PET-OMAD-S (machine-learned potential) gives Mo2IrCuAl2 (F222) a formation energy from the elements of -0.17 eV/atom.
DFT (r2SCAN) predicts that Hf2ZrPd3Zn6 (Imm2) has a formation energy from the elements of -0.45 eV/atom.
RPA@r²SCAN predicts that PdAlSn (F-43m) has a formation energy from the elements of -0.53 eV/atom.
PET-OMat-S (machine-learned potential) predicts that Ti2TaSn (Cmcm) has a formation energy from the elements of -0.28 eV/atom.
SevenNet-l3i5+D3(BJ) (machine-learned potential) predicts that 2H-YCuO2 has a formation energy from the elements of -2.37 eV/atom.
DFT (r2SCAN) gives Ba3S2Se (P-3m1) a formation energy from the elements of -2.41 eV/atom.
DFT (r2SCAN) gives Sn2TiO4 (P-3m1) a formation energy from the elements of -1.84 eV/atom.
DFT (PBEsol) gives Sr2HfSe4 (I4/mmm) a formation energy from the elements of -1.61 eV/atom.